Calculations on V_{B}[0] (site 7 of 9) in B₁₂P₆As₃BiSb₂ (space group #6) (24-atom simulation cell) with DFT (r2SCAN) yield a calculated energy gap between occupied and unoccupied states of 0.000 eV. With hybrid DFT (HSE06), we obtain for Mo2S2SeTe (space group P3m1) a calculated energy gap between occupied and unoccupied states of 0.124 eV. Calculations on V_{In}[0] in indium gallium phosphide InGaP₂ (space group #156) (36-atom simulation cell) with PBEsol+D3 yield a calculated energy gap between occupied and unoccupied states of 0.000 eV. With rev-vdW-DF2, we obtain for Al_{Sn} in orthorhombic SnSe (space group #62) (doped with 25% aluminum) a calculated energy gap between occupied and unoccupied states of 0.000 eV. Calculations on Cr_{Cd} in cadmium oxide CdO (space group #225) (doped with 6.25% chromium) with DFT-PBEsol (remark: doubtful: the moment doesn't fit the electron count, so bands are partly filled on this k-mesh) yield a calculated energy gap between occupied and unoccupied states of 0.000 eV. With PBE+D3(BJ), we obtain for S_{Sb} in CuAu-ordered Ga₂SbAs (1 out of 8) a calculated energy gap between occupied and unoccupied states of 0.000 eV. With MS2, we obtain for the indium gallium arsenide In₃Ga₄As₇ (space group #8) a calculated energy gap between occupied and unoccupied states of 0.000 eV. Calculations on the chromium iron oxide CrFeO₃ (space group #148) with DFT-PBEsol yield a calculated energy gap between occupied and unoccupied states of 0.000 eV. Calculations on Nᵢ[0] in gallium aluminum nitride GaAl₃N₄ (space group #111) (32-atom supercell at -3% (001) epitaxial strain) with HSE06@PBE yield a calculated energy gap between occupied and unoccupied states of 1.726 eV, a net magnetic moment of the simulation cell (spin only) of 1 Bohr magnetons and a largest atomic spin magnetic moment of 0.224 Bohr magnetons. With hybrid DFT (HSE06), we obtain for V_{Si}[0] (site 10 of 13) in Ge₃Si₁₃ (space group #6) (32-atom simulation cell) a calculated energy gap between occupied and unoccupied states of 0.000 eV. Calculations on V_{Al}[0] (next to 1 Al and 3 S) in Al₂SeS (space group #187) (32-atom supercell, +1.5% in-plane biaxial strain, (0001)-oriented in the ordered crystal's frame) with HSEsol yield a calculated energy gap between occupied and unoccupied states of 0.142 eV and a largest atomic spin magnetic moment of 0.068 Bohr magnetons. With r2SCAN+D3(BJ), we obtain for Se_{Bi}[0] (site 2 of 2) in Bi₂Sb₂SeTe₅ (space group #8) (30-atom simulation cell) a calculated energy gap between occupied and unoccupied states of 0.000 eV. Calculations on N_{O} (4-fold site) in scandium oxide Sc₂O₃ (space group #164) (1 out of 18) with PBEsol0 yield a calculated energy gap between occupied and unoccupied states of 3.109 eV, a net magnetic moment of the simulation cell (spin only) of 1 Bohr magnetons and a largest atomic spin magnetic moment of 0.509 Bohr magnetons. With DFT-PBEsol, we obtain for Fe_{Mn} in manganese sulfide MnS (space group #166) (1 out of 14) a calculated energy gap between occupied and unoccupied states of 0.000 eV. Calculations on a neutral P vacancy in TiPN3 (space group Amm2) (30-atom cell) with DFT-PBE yield a calculated energy gap between occupied and unoccupied states of 0.096 eV. With vdW-DF-C09, we obtain for Si₅GeSn₄ (space group #8) a calculated energy gap between occupied and unoccupied states of 0.000 eV. Calculations on a neutral S interstitial in Cu2ZnSnS4 (space group I-42m) (32-atom cell) with DFT-PBEsol yield a calculated energy gap between occupied and unoccupied states of 0.114 eV. With DFT-PBE, we obtain for V_{Sb}[0] (next to 2 Ga and 2 In) in Ga₃InSb₃As (space group #38) (32-atom simulation cell) (remark: doubtful: the moment doesn't fit the electron count, so bands are partly filled on this k-mesh) a calculated energy gap between occupied and unoccupied states of 0.000 eV. With WC, we obtain for the indium gallium nitride In₅GaN₆ (space group #157) a calculated energy gap between occupied and unoccupied states of 0.032 eV. Calculations on Tl_{Hg} (next to 4 Se) in Zn₄Hg₂Se₅Te (space group #156) (doped with 16.7% thallium) with WC yield a calculated energy gap between occupied and unoccupied states of 0.000 eV. Calculations on Bi_{S} (site 4 of 6) in Zn₆Be₂S₆TeSe (space group #6) (1 out of 12) with DFT-PBE yield a calculated energy gap between occupied and unoccupied states of 0.000 eV. With DFT-PBEsol, we obtain for Pb substituting for In in InGaSe2 (space group Pmn21) (12.5% Pb) (remark: doubtful) a calculated energy gap between occupied and unoccupied states of 0.000 eV. With DFT (LDA), we obtain for Ge_{Si}[0] (site 2 of 3) in Sn₂Si₃Ge₅ (space group #8) (30-atom simulation cell) a calculated energy gap between occupied and unoccupied states of 0.070 eV. With DFT-PBE, we obtain for V_{S}[0] (site 2 of 3) in ZrHfS₃Se (space group #156) (24-atom simulation cell) a calculated energy gap between occupied and unoccupied states of 0.000 eV.